{"formula": "ordered Ta₀.₂₅Nb₀.₇₅P", "sg": "Cm", "xc": "PBEsol", "theoretical band-gap energy [eV]": 0.00}
{"formula": "FeBi2O6", "sg": "P42/mnm", "case": "Ti substituting for Bi, 1 in 8", "xc": "PBEsol", "remark": "doubtful", "substitution energy [eV]": -5.65}
{"formula": "Sc6RhTe2", "sg": "P31m", "case": "neutral Sc-on-Te antisite, 27-atom cell", "xc": "PBEsol", "electronic DOS in a window of about ±0.4 eV centered on the Fermi energy [states/eV per atom]": 1.027}
{"formula": "Rh₂CuAl₈", "sg": "C2/m", "xc": "AM05", "E_f [eV/atom]": -0.43}
{"formula": "CaGa2SnO6", "sg": "R-3", "xc": "LDA", "bulk modulus B0 [GPa]": 121}
{"formula": "W₂VMoS₂Te₅Se", "sg": "P1", "xc": "r2SCAN+D3(BJ)", "E_f [eV/atom]": -0.43}
{"formula": "ordered Ba₀.₅Ca₀.₅RhGe", "sg": "P4mm", "case": "neutral vacancy on the Rh sublattice, supercell size: 24 atoms", "xc": "r2SCAN+SOC", "electronic DOS in a window of about ±0.4 eV centered on the Fermi energy [states/eV per atom]": 0.551}
{"formula": "cristobalite-type GeO₂", "sg": "P4₁2₁2", "case": "Ge-site Ag, 1 in every 8 substituted", "xc": "r2SCAN", "total spin moment ms of the cell [μ_B]": 1, "largest local spin magnetic moment μ_spin [μ_B]": 0.190}
{"formula": "Ti₂MoCoIr₂Si₃", "sg": "Amm2", "xc": "PET-OMat-S (machine-learned potential)", "polycrystalline transverse sound velocity [km s⁻¹]": 3.132, "Debye temperature from elastic constants [K]": 432.8}
{"formula": "24R-SiC", "sg": "R3m", "case": "C-site O (site 3 of 8), doped with 12.5% oxygen", "xc": "HSE12", "theoretical largest energy gap near the Fermi level [eV]": 0.987, "theoretical energy gap between occupied and unoccupied states [eV]": 0.987, "experiment": "undoped SiC (24R, R3m): band gap = 2.73 eV (indirect, exciton energy gap (exciton binding energy not added), low temperature, optical absorption and luminescence)"}
{"formula": "KHO", "sg": "P2₁/c", "case": "K-site Cs, 1 in every 24 substituted", "xc": "HSE06", "remark": "doubtful: the cells may differ in a second way, such as a distortion that only some of them made, so their differences needn't come from the stated change", "substitution energy [eV]": 0.42}
{"formula": "Pd₂Ni₃GeSi₃", "sg": "Amm2", "case": "neutral vacancy on the Ge sublattice, relative to the pure elements, supercell of 36 atoms", "xc": "PBEsol", "E_f [eV]": -0.18}